When the (010) surface of CdZnSSe [Pm] (10.1 Å film) is calculated with DFT-r2SCAN, the surface energy is 0.3 J/m2.
We ran DFT-PBEsol on the (010) face of ordered MgS₀.₅Se₀.₅ [Pmmn, no. 59] (film thickness 10.6 Å) and found that its calculated direct band gap is 2.439 eV.
In the lab, Fe (Im-3m) shows a mean surface energy of 2 J/m². When the (111) surface of Fe [Fm-3m] (7.9 Å film) is calculated with MEAM (force field), the surface energy is 2.1 J/m2.
We ran r²SCAN+SOC on ordered Sn₀.₆Ge₀.₃Si₀.₁ [Cm, no. 8] and found that its N(E) within ~0.4 eV of E_F is 0.101 states/eV per atom.
We ran DFT-PBEsol on the (101̄1) face of CoCu [R3̄m, no. 166] (film thickness 8.5 Å) and found that its average nearest-neighbor distance is 2.413 angstrom, its slab thickness d between the centres of the outermost atoms is 7.915 angstrom and its closest atom–atom distance is 2.363 angstrom.
When the (100) face of CaRhBi₂ [P4/nmm, no. 129] (film thickness 6.8 Å) is calculated with DFT-PBEsol, the N(E) within ~0.2 eV of E_F is 0.556 states/eV per atom.
When ordered Al₀.₇₅Ga₀.₂₅P₀.₅As₀.₅ [P1̄, no. 2] is calculated with DFT-HSE06, the avg. distance from Al to its 4 NNs is 2.465 angstrom.
We ran DFT-PBEsol on the (100) surface of BaSr2RhO5 [Immm] (3.8 Å film) and found that its N(E) within ~0.2 eV of E_F is 0.711 states/eV per atom, its spin polarization around the Fermi energy is -82.86 % and its largest local magnetic moment (spin contribution) is 0.480 μ_B.
We ran r²SCAN+SOC on an Au_Cu center in Y₅CuTe₄ [I4/m, no. 87] (on 1 of 4 sublattice sites) (remark: doubtful: it includes the strain energy of another functional's geometry) and found that its ΔE_sub is -1.7 eV.
We ran HSE06+D3(BJ) on ordered HgSe₀.₇₅S₀.₂₅ [Pm, no. 6] (remark: doubtful: it includes the strain energy of another functional's geometry) and found that its enthalpy of mixing ΔH_mix from the Pnma end members HgS and HgSe is 3.844 meV per atom.
We ran MACE-MPA-0 (machine-learned potential) on ordered Hf₀.₅Zr₀.₅Ir₂ [F4̄3m, no. 216] and found that its compression modulus is 246 GPa.
We ran PET-OMAD-S (machine-learned potential) on YAgSnTe₃ [P2₁/m, no. 11] and found that its modulus of rigidity (Hill average) is 18.71 GPa, its E_Hill is 48.69 GPa, its Poisson's ratio (Voigt–Reuss–Hill average) is 0.301, its polycrystalline longitudinal sound velocity is 3.151 km s⁻¹, its polycrystalline shear wave velocity is 1.681 km s⁻¹ and its Debye temperature from elastic constants is 181.6 K.
When a neutral Znᵢ center in La₂Pd₃Zn₆ [P31m, no. 157] (33-atom host supercell, chemical potentials taken from the elemental phases) is calculated with PET-MAD-S 1.6 (machine-learned potential), the formation energy is 0.7 eV.
We ran DFT-PBEsol on the (110) face of Ce₂AuP₂O [C2/m, no. 12] (film thickness 3.9 Å) and found that its electron work function is 3.2 eV.
We ran DFT (LDA) on the (100) face of CoPdP [P4/nmm, no. 129] (film thickness 8.9 Å) and found that its N(E) within ~0.2 eV of E_F is 0.548 states/eV per atom.
We ran rev-vdW-DF2 on an Al_Si center (9-fold site) in Y₃Pt₂Si₃ [Cmcm, no. 63] (on 1 of 18 sublattice sites) and found that its N(E) within ~0.4 eV of E_F is 0.419 states/eV per atom.
When the (010) face of Hg₂ZnSeTe₂ [Cm, no. 8] (film thickness 4.4 Å) is calculated with DFT-r2SCAN, the average nearest-neighbor distance is 2.541 angstrom, the slab thickness d between the centres of the outermost atoms is 2.873 angstrom and the closest atom–atom distance is 2.400 angstrom.
When Mn₃Fe₃Co₅Si₅ [R3m, no. 160] is calculated with DFT-r2SCAN, the E_form is -0.4 eV/atom.
When AcScTeO₆ [P312, no. 149] is calculated with MACE-MPA-0 (machine-learned potential), the E_form is -2.7 eV/atom.
We ran HISS on the (100) surface of Nb4Mo [I4/m] (10.9 Å film) and found that its electron work function is 3.9 eV.
When SrClBr [Pm] is calculated with RS-DDH, the calculated largest E_g near the Fermi energy is 7.298 eV and the calculated E_LUMO − E_HOMO is 7.298 eV.
We ran DFT-HSE06 on Ag₂ZnIn [I4/mmm, no. 139] and found that its N(E) within ~0.4 eV of E_F is 0.243 states/eV per atom.
We ran DFT-HSE06 on ordered CaPd₂Sn₀.₅Ge₁.₅ [P4̄m2, no. 115] and found that its N(E) within ~0.4 eV of E_F is 0.389 states/eV per atom.
When a nanosheet of Te₂As₂S [R3̄m, no. 166] (3 layers thick) is calculated with HSE06+D3 (remark: doubtful), the direction-averaged hole mass m_h (harmonic mean) is 0.321 m_0.
We ran HISS on the (100) face of Pd₂Al [I4/mmm, no. 139] (film thickness 13.2 Å) and found that its electron work function is 4.3 eV.
When AuAg₃In [R3m, no. 160] is calculated with DFT-PBEsol, the compression modulus is 106 GPa.
We ran DFT-PBEsol on the (100) surface of MgCd4O5 [I-4] (15.7 Å film) and found that its IP is 5.7 eV.
When the (112̄0) face of Cd₄SnS₃Te₂ [R3m, no. 160] (film thickness 8.3 Å) is calculated with DFT-PBEsol, the E_vac − E_CBM is 3.9 eV.
We ran r²SCAN+D3(BJ) on Cs₂Sr₂AsBi [P4mm, no. 99] and found that its calculated largest E_g near the Fermi energy is 1.409 eV and its calculated E_LUMO − E_HOMO is 1.409 eV.
When WSi₃C₄ [Fmm2, no. 42] is calculated with DFT-PBEsol, the N(E) within ~0.4 eV of E_F is 0.499 states/eV per atom.
We ran HSE06+D3(BJ) on a nanosheet of BSe [R3̄m, no. 166] (1 ML) and found that its absorbed-to-incident intensity ratio I_abs/I_0 at 589 nm (free-standing film) is 0.000 % and its absorbed-to-incident intensity ratio I_abs/I_0 at 193 nm (free-standing film) is 30.50 %.
When Mg₃PdGa [Pmmn, no. 59] is calculated with BEEF-vdW (remark: doubtful: it relaxed to a cell whose proportions differ from the given one's by over 8%), the mean atomic volume is 19 Å3/atom.